| Crystal | Space group | Case | Theory | Remark | Result | measured |
|---|---|---|---|---|---|---|
| MnMg₂I₆ | P3̄1m | - | HISS | - | m_e* 0.64 m0 | - |
| LaPtAu3 | Imm2 | - | PBEsol | - | average bond length from Pt to its 9 closest atoms 2.920 Å | - |
| AgBaSF (100) surface | P4/nmm | 4.2 Å film | HISS | - | calculated energy gap 2.57 eV | - |
| VTa2NbC4 | R-3m | (11-20) surface, 7.7 Å film | PBEsol | - | electron work function 4.08 eV | - |
| GaIn₆P₆Sb | Cm | neutral antisite gallium on the indium sublattice (GaIn) (site 2 of 6), 42-atom cell | HSE06 | doubtful: the run may have ended in a false, metastable or unconverged electronic or spin state | calculated HOMO-LUMO gap 0.151 eV | - |
| BiInSb2Se6 | Cm | sheet, 1 layer | HSEsol | doubtful | ionisation energy 5.80 eV | - |
| InPt₄ | C2/c | zinc-on-indium substitution (ZnIn), 1 in 6 | optB88-vdW | doubtful: it includes the strain energy of another functional's geometry | substitution energy E_sub 0.17 eV | - |
| PtNbSi (010) surface | Pnma | 5.7 Å film | r2SCAN+SOC | doubtful: it includes the strain energy of another functional's geometry | surface energy σ 2.44 J/m^2 | - |
| Rh2O3(II)-type Ga₂O₃ (100) surface | - | 3.7 Å film | HISS | - | calculated energy gap 4.45 eV | bulk Ga2O3 (β, C2/m): optical gap = 4.7 eV (single crystal, (100) face, UV transmission) |
| CoFe₂Mn (112̄0) surface | P6̄m2 | 6.1 Å film | PBEsol | doubtful | net magnetization 1.29 μB/atom | - |
| SnPbTe₂ | Amm2 | gallium-on-tin substitution (GaSn), 1 in 6 | PET-OMat-S (machine-learned potential) | doubtful: it includes the strain energy of another functional's geometry | substitution energy E_sub 0.41 eV | - |
| Ba2SrTaO6 | P21/c | Na substituting for Sr, 1 in 4 | HSE06 | - | average DOS within approximately ±0.4 eV of the Fermi level 0.634 states/eV per atom | - |
| SnSSe | P6₃mc | two-dimensional crystal, 1 layer | r2SCAN+D3(BJ) | - | hole conductivity effective mass (directional harmonic mean) 0.388 m0 | - |
| ZrMgSb₂ (101̄0) surface | P3̄m1 | 10.6 Å film | PBEsol | - | surface energy σ 0.87 J/m^2 | - |
| ZrTeHI | - | antimony-on-tellurium substitution (SbTe) in a sheet, 1 in 9 | r2SCAN | - | length of lattice vector a 3.779 Å; thickness t measured between outermost atomic centres 4.216 Å; average of the 6 shortest interatomic distances from the doping site 3.014 Å; relative variation of the area per atom -0.499 % | - |
| C11b Cr2Al | I4/mmm | Ga substituting for Al, 1 in 9 | HSE06 | - | substitution energy E_sub 0.25 eV | - |
| Al₂Ru₃Ti | P4/mmm | - | r2SCAN | - | V/N 13.7 Å³ per atom | - |
| YRuSn2 | Cmcm | (001) surface, 14.7 Å film | PET-OMat-S (machine-learned potential) | - | surface energy σ 1.05 J/m^2 | - |
| Al₁₆Ir₇Ti₆ | Fm3̄m | zinc-on-aluminum substitution (ZnAl) (13-fold site), 1 in 16 | r2SCAN+D3(BJ)-ATM+SOC | doubtful | average DOS within approximately ±0.4 eV of the Fermi level 0.541 states/eV per atom | - |
| Fe₇Mn | I4/mmm | - | r2SCAN | - | calculated energy gap 0.00 eV | - |
| AuYLaSi₃ | Fmmm | cadmium-on-gold substitution (CdAu), 1 in 4 | r2SCAN | - | average DOS within approximately ±0.4 eV of the Fermi level 0.332 states/eV per atom | - |
| Sb₆STe₈ | Cm | - | rVV10 | - | frequency of the lowest Γ-point optical mode (negative values denote imaginary frequencies) 30.29 cm-1 | - |
| Co₃RbO₆ (010) surface | C2/m | 4.2 Å film | r2SCAN | - | ionisation energy 5.68 eV | - |
| Heusler TiPd2Sn | Fm-3m | (110) surface, 6.8 Å film | PBEsol | - | calculated energy gap 0.00 eV | - |